Computed values

| Formula | Space group | Method | ⟨ωp⟩ [eV] |
|---|---|---|---|
| NbTe3 | Cmcm | r²SCAN+rVV10, from the Fermi surface | 3.13 |
| TbOs4B4 | P42/n | r²SCAN+rVV10, from the Fermi surface | 2.04 |
| Al4Ir | Cmmm | r²SCAN, from the Fermi surface | 4.47 |
| Zr2HfAs2Te2 | R-3m | r²SCAN, from the Fermi surface | 3.05 |